1. shorted BaTiO3-based FeCAP (P4mm phase, (001) orientation) with Fe(001) electrodes, 17 cation planes thick, ending in TiO2, bcc Fe strained to fit the film, abrupt single-domain model, at the interface that the polarization points toward: r²SCAN+rVV10 (remark: not checked against measurements) number of contacts from film O to electrode Fe, normalized by interface area 12.7 per nm², minimum O(film)–Fe(electrode) interatomic distance d_min 1.92 Å, mean contact distance d(O_film–Fe_electrode) 1.92 Å, number of contacts from film Ti to electrode Fe, normalized by interface area 31.8 per nm², minimum Ti(film)–Fe(electrode) interatomic distance d_min 2.72 Å, mean contact distance d(Ti_film–Fe_electrode) 2.84 Å